Computed values

Formula  System  Functional  Remark  E(+2/+1) − EV in terms of the 4H-SiC valence band edge [eV]  E(+1/0) − EV in terms of the 4H-SiC valence band edge [eV]  E(0/-2) − EV in terms of the 4H-SiC valence band edge [eV]
near-interface V_Si at the polar faces of 4H-SiC under nitrided SiO2  0.6 Å into the 4H-SiC from interface 1, the Si face, (0001), of 4H-SiC against nitrided SiO2, at a site bonded to 3 C + 1 N  TASK  one site in one model; the defect moves or rebonds away from this site; the same calculation in HSE06 missed its lab check  1.08  1.44  1.22